According to HSE06 on r²SCAN geometries, F on C's site at the Si core of the Lomer edge dislocation in SiC (space group F-43m) (Burgers vector 1/2⟨110⟩, line along ⟨110⟩, glide plane (001), core structure: 5/7 ring, one defect per 12.3 Å of line) (remark: the same calculation in r2SCAN missed its lab check in Si; the crystal between the cell's cores is strongly sheared) has an Eb to the dislocation (Eb > 0 attractive), EF at midgap, q_core = +1, q_bulk = +2 of 3.15 eV, a binding energy to the dislocation in charge state +3 (positive = attractive) of 2.77 eV and a binding energy to the dislocation in charge state +1 (positive = attractive) of 3.28 eV.